compound  symmetry  system  method  calculated energy band gap [eV]
(101) Ga₁₀La₂Ni surface  I4/mmm, #139  slab thickness = 8.5 Å  DFT-r2SCAN  0.00
BiCSc₃  R3̄m, #166  -  HSEsol  0.00
In2PSb  P21/m  (001) surface, 10.8 Å film  DFT (LDA)  0.00
(010) CHf₃N₂Nb surface  Imm2, #44  slab thickness = 11.3 Å  DFT-HSE06  0.00
(112̄0) Pb₂SrTe₃ surface  P3̄m1, #164  slab thickness = 4.6 Å  DFT-PBEsol  1.99
(001) Al₂Ge₂O₇ surface  C2/c, #15  slab thickness = 9.1 Å  HSE06@PBE  5.40
Cl₂O₂Pb₂Sr  C2/m, #12  free-standing 2D crystal, 3-layer-thick film  DFT-HSE06  3.57
CoRhRu  I4mm, #107  -  HISS  0.00